r2SCAN on HSE06 geometries predicts that Nb on Hf's site next to a vacancy of O in monoclinic HfO2 [P21/c] (charge -1, spin 1, on the O site with 4 Hf at a mean 2.20 Å, about C1 symmetry, nucleus: Nb with 6 O at 2.12 to 2.26 Å, part of the defect and with the most spin) (remark: not checked against measurements) has a nuclear quadrupole coupling constant for niobium-93 of -27.2 MHz.